Computed values

Q: What does r²SCAN+U give for ferrous chromate (I$\bar{4}$m2, no. 119)?
A: The heat of formation is -1.6 eV/atom.

Q: What does PBE give for AcCs$_3$Cl$_6$ (P2$_1$/c, no. 14)?
A: The heat of formation is -2.2 eV/atom.

Task: estimate the r2SCAN result for Cr$_4$FeLiSe$_8$ (F$\bar{4}$3m, no. 216).
Answer: heat of formation -0.8 eV/atom

Task: estimate the r2SCAN result for AlMgSi (Pnma, no. 62).
Answer: heat of formation 0.0 eV/atom

Q: What does r²SCAN+U give for nickelic oxide (R$\bar{3}$, no. 148)?
A: The heat of formation is -1.0 eV/atom.
In experiments on Ni2O3 (phase not stated), the formation enthalpy is -489.5 kJ/mol.

Task: estimate the r²SCAN+U+rVV10 result for MnMgF$_4$ (P2/c, no. 13).
Answer: heat of formation -3.4 eV/atom

Task: estimate the HSE06 result for LuO(OH) (Pnma).
Answer: heat of formation -2.5 eV/atom

Q: What does r2SCAN give for InZn$_2$LiTe$_4$ (I$\bar{4}$2m, no. 121)?
A: The heat of formation is -0.7 eV/atom.

Task: estimate the r²SCAN+rVV10 result for BeCuMn$_2$ (P4/nmm, no. 129).
Answer: heat of formation 0.0 eV/atom

Task: estimate the r2SCAN result for AlBaGe (P6$_3$/mmc, no. 194).
Answer: heat of formation -0.6 eV/atom

Task: estimate the r2SCAN result for MgNa$_6$Si$_8$ (Pa$\bar{3}$, no. 205).
Answer: heat of formation 0.0 eV/atom

Q: What does PBE+U give for MnF3 (C2/c)?
A: The heat of formation is -2.8 eV/atom.
In experiments on MnF3 (C2/c), the formation enthalpy is -1071 kJ/mol, or -2.775 eV/atom (298.15 K).